Sn3Ge3N8 in C2, +0.5% [100] uniaxial strain; r²SCAN; unit-cell edge length a 10.07 Å; lattice parameter b 7.169 Å; cell length c 7.025 Å; theoretical density 6.225 g/cc; average nearest-neighbour interatomic distance 1.888 Å; shortest Sn nearest-neighbour distance 2.016 Å
RbO3Br in R3m; HSE06; calculated minimum direct band gap 5.219 eV
Fe3Co5 in Pmm2, -1.5% [001] uniaxial strain; PBE; unit-cell edge length a 2.858 Å; lattice parameter b 4.000 Å; cell length c 7.913 Å; theoretical density 8.486 g/cc; average nearest-neighbour interatomic distance 2.418 Å; shortest Fe nearest-neighbour distance 2.392 Å
Ge3Si in P-4m2, -1% biaxial strain in the (100) plane; PET-MAD-S 1.6 (machine-learned potential) (remark: without LO-TO splitting); maximum zone-center phonon frequency (no LO-TO splitting) 400 1/cm
Au2PdInSn4 in P2/m; rev-vdW-DF2; average DOS within approximately ±0.2 eV of the Fermi level 0.449 states/eV per atom
Ga3Al3As5Sb in Cm; PBE; formation energy -0.35 eV atom⁻¹
Ta3NbO10 in Pmm2, +2% biaxial strain in (100), no Poisson relaxation; PBE; hole effective mass (harmonic mean over directions) 1.937 m_0; strain-induced change in total energy 12.84 meV/atom; average in-plane stress (tensile positive) 7.561 GPa
ZnTe, -0.5% equibiaxial strain in (001); Stillinger-Weber (force field); strain-induced change in total energy 0.304 meV/atom; average in-plane stress (tensile positive) -0.343 GPa
Ni5Li4Ga in P4/m; PET-OMat-S (machine-learned potential) (remark: without LO-TO splitting); maximum zone-center phonon frequency (no LO-TO splitting) 480 1/cm
SrRuO3 in C2/m; PBEsol (remark: doubtful: it includes the strain energy of another functional's geometry); formation energy -1.86 eV atom⁻¹
GeSi3 in Pm, -4.5% biaxial strain in (001), no Poisson relaxation; PBE (remark: doubtful); strain-induced change in total energy 63.09 meV/atom
Zr2SSe3, 2D sheet; LDA; conduction band minimum below the vacuum level 5.48 eV
1T-VS2, using the VSe2 cell parameters; LDA; net spin moment 0.00 μ_B/atom
Mg3CdZn2O6 in Cm, -2% equibiaxial strain in (001); PBE; strain-induced change in total energy 5.215 meV/atom; average in-plane stress (tensile positive) -3.172 GPa
Ga4PAs3 in I-42m; TASK; hole effective mass (harmonic mean over directions) 0.164 m_0
OsSe2 in Pa-3, -3.6% biaxial strain in the (001) plane, other dimensions held; MACE-MPA-0 (machine-learned potential); strain-induced change in total energy 83.23 meV/atom; average in-plane stress (tensile positive) -22.94 GPa